Computed values

According to PBE+D3(BJ), Zr2SSeTe2 (P3m1) (-1% uniaxial strain along [1-100]) has a volume per atom of 26.1 A^3/atom.
At the DFT-LDA level, LuTaO4 (P-4m2) (remark: doubtful) shows an electron effective mass m* of 0.64 mₑ.
According to HSE03, fluorite TiO2 has a theoretical lowest direct band-gap energy E_dir of 3.089 eV. Experimentally, TiO2 (anatase, I41/amd) has a smallest direct gap of 3.5 eV.
At the HSE06@PBE level, trigonal Bi2TeSe (P3m1, No. 156) ((0001) biaxial strain, ε = -1%) (remark: doubtful: the k-points may have missed a band edge, or a crossing of bands) shows a theoretical lowest direct band-gap energy E_dir of 0.452 eV.
At the PBE+D3(BJ) level, monoclinic Sn4S3Se5 (Cm, No. 8) (ordered Cm structure with 54% unlike-atom pairs) shows a volume per atom of 24.5 A^3/atom.
At the HSE06@PBE level, rhombohedral Li2TaNbO6 (R-3, No. 148) shows a theoretical band gap Eg of 4.72 eV.
At the LAK level, orthorhombic GaB3N3As (Pmm2, No. 25) shows a N(E) within ~0.2 eV of EF of 0.130 states/eV per atom.
At the vdW-DF level, cubic MnAu (Pm-3m, No. 221) (under uniaxial strain of +1% in the [001] direction, other dimensions fixed) shows a N(E) within ~0.4 eV of EF of 0.625 states/eV per atom, a highest spin moment of any atom of 4.214 Bohr magnetons, a strain energy per atom of 0.653 meV per atom and a uniaxial stress (tension positive) of 1.077 GPa. Experimentally, unstrained MnAu (distorted CsCl type, P4/mmm) has an ordered moment of 3.5 μB (for Mn).
According to MACE-MPA-0 (machine-learned potential), BaSrBi (Imm2) has a volume per atom of 42.6 A^3/atom.
According to GGA-PBE, orthorhombic HfSiO4 (Imm2, No. 44) (at 7.5 gigapascals) has an electron effective mass m* of 0.62 mₑ.
According to GGA-PBE, monoclinic LaCrGa (P2_1/c, No. 14) has a magnetization M of 0.00 μ_B/atom.
According to DFT-LDA, tetragonal WGeO4 (P4/mmm, No. 123) has a volume per atom of 9.5 A^3/atom.